Computed values

Task: estimate the WC result for Al2 Nb1 W5 in P-4m2, #115 (remark: doubtful: it includes the strain energy of another functional's geometry).
Answer: E_f -0.13 eV per atom

Task: estimate the DFT-PBEsol result for Cd4 Hg2 S3 Se2 Te1 in C2, #5.
Answer: lowest Γ-point phonon frequency excluding acoustic modes (imaginary reported as negative) 19.97 cm^-1

Task: estimate the r2SCAN+D3(BJ) result for ordered Nb3Mo0.5W1.5 in Amm2, #38.
Answer: calculated band gap E_g 0.00 eV

Task: estimate the PET-OMat-S (machine-learned potential) result for Ni1 P1 Ti1 in P-6m2, #187 (remark: without LO-TO splitting).
Answer: top zone-centre optical mode 460 cm^-1

Task: estimate the AM05 result for ScGaAl2N4 in Cmmm.
Answer: calculated band gap E_g 2.07 eV

Q: What does DFT-r2SCAN give for Eu4PtPd in C2/m?
A: The density of states N(E) averaged over approximately E_F ± 0.2 eV is 1.958 states/eV per atom, the spin polarization near the Fermi level is 78.97 %, the G_H is 7.80 GPa, the VRH Young's modulus is 20.48 GPa, the maximum local spin moment is 6.862 μ_B and the Poisson's ratio (Hill) is 0.312.

Q: What does PBEsol+DMFT give for Ni1 Ta3 in Pm-3n, #223 (using the V3Ni cell parameters)?
A: The largest screened d-shell local moment in the paramagnetic phase is 0.048 μ_B, the largest unscreened (instantaneous) d-shell local moment is 1.071 μ_B and the quasiparticle mass enhancement factor m*/m_b is 1.041.

Task: estimate the DFT-PBEsol result for Al3 P2 Sb1 in I-4m2, #119.
Answer: lowest Γ-point phonon frequency excluding acoustic modes (imaginary reported as negative) 77.52 cm^-1, κ_l,avg (300 K) 25.43 W m-1 K-1, κ_lat ⊥ c at 300 K 30.65 W m-1 K-1 and average κ_L at 300 K (isotopically pure) 25.73 W m-1 K-1